Computed values

Crystal, Case, Functional, Remark, Result
bare Cu(111) substrate, "ordered monolayer of the thiol C11H25NS (R-SH → RS* + ½ H2, R = 11-aminoundecyl), 5.21 × 10¹⁴ molecules/cm², 2 per cell", r²SCAN+rVV10 on rev-vdW-DF2 geometries, not checked against measurements; without the metal adatoms that real thiolates bind, "reaction energy per molecule (from the uncoated surface and the gas, negative if favourable) -2.34 eV"
"α-Al2O3 (surface orientation (0001), no adsorbates)", "ordered monolayer of the alcohol C8H18O (R-OH → RO* + H*, R = octyl, H* on a surface anion), 2.56 × 10¹⁴ molecules/cm², 1 per cell", rev-vdW-DF2, not checked against measurements, "reaction energy per molecule (from the uncoated surface and the gas, negative if favourable) -2.26 eV; reaction energy per area (from the uncoated surface and the gas, negative if favourable) -5.8 eV/nm²"